Simulation summary

formula	symmetry	case	method	remark	result
trigonal Ta₂C	P-3m1, trigonal	V_Ta–F complex, F in 3-fold Ta coordination	r2SCAN+rVV10 on rescaled r2SCAN geometries	not checked against measurements	binding energy of interstitial fluorine to the vacancy excluding ZPE (positive for attraction) 2.90 eV; trapping energy of interstitial fluorine at the vacancy (positive if trapping is favourable, including r2SCAN zero-point energy) 2.94 eV
combined attack of H₃PO₄(aq) and H₃O⁺(aq) that cleaves the Si–N bond in silicon nitride modeled as the cluster Si(NH₂)₂F-N(SiH₃)₂	-	associative mechanism, 3 additional explicit waters, preformed etchant complex at 1 mol/L	ωB97M-V/SMD//B3LYP-D4	this method missed its lab check; no saddle was found, so a constrained structure stands in for it	relative Gibbs energy of TS1 (Si-O formation, 25 °C, separated reactants taken as zero) -1.5 kJ/mol; free energy of the Si–O bond-forming transition state TS3 relative to the isolated reactants at 25 °C -56.0 kJ/mol
W	Pm-3n	interstitial Zn	PBEsol on r2SCAN geometries	not checked against measurements	E_sol(Zn) vs. bulk Zn 6.64 eV
amorphous In-Ga-O with In:Ga = 3:1	-	In atom (bonded to 5 O at 2.06 to 2.32 Å), defect-free quenched configuration #6	HSE06 on r2SCAN geometries	such values missed their lab check, which had only other elements; a learned potential made the glass	indium-115 quadrupolar coupling C_Q 140 MHz
gaseous SnH2I	-	name: dihydridoiodotin	binary-encounter-Bethe (BEB) theory on G0W0 levels//ωB97X-D3(BJ)	not checked against measurements	total electron-impact ionization cross section Q_ion(10 eV) 0.288 Å²; total electron-impact ionization cross section Q_ion(12 eV) 1.50 Å²; total electron-impact ionization cross section Q_ion(15 eV) 3.76 Å²; total electron-impact ionization cross section Q_ion(20 eV) 6.66 Å²; total electron-impact ionization cross section Q_ion(30 eV) 9.81 Å²; total electron-impact ionization cross section Q_ion(50 eV) 11.2 Å²
sapphire (Al₂O₃)	-	defect pair of Al-site La and Al-site Zn, charge 0, spin 1/2, about C1 symmetry, nucleus: Al with 6 O at 1.80 to 1.98 Å, 1.97 Å from the atom with the most spin	HSE06	the isotropic part lacks core polarization	²⁷Al isotropic hyperfine coupling constant -14.5 MHz; ²⁷Al anisotropic hyperfine constant b (A∥ = a + 2b) 0.63 MHz
a-InGaZnO₄:O_i	-	site mean	HSE06	a learned potential made the glass; not checked against measurements; it may sooner change its charge at most sites; a lower hop is often missed	lowest single-hop barrier (charge 0, the O-O bond passes to another pair of O) 1.31 eV
rutile GeO₂	-	Ge-site Hg, charge 0, spin 1, about D2h symmetry, nucleus: Ge with 6 O at 1.84 to 1.93 Å, 2.95 Å from the atom with the most spin, mean of 2 alike	HSE06	-	e²qQ/h of ⁷³Ge -28.0 MHz; asymmetry parameter η 0.30; net spin within the atom's Voronoi cell -0.003 electrons; s-orbital spin population in the atom's PAW sphere -0.004 electrons; p-projected spin magnetization within the atom's PAW sphere -0.003 electrons; d contribution to the site's PAW-sphere spin magnetisation 0.001 electrons